crystal	theory	shortest bond from adsorbate C to surface Ru [Å]	longest C-C bond length within the adsorbate [Å]	C-H bond length within the adsorbate [Å]
Ru(10-15) with adsorbed CH3CC	rev-vdW-DF2	2.04	1.51	1.10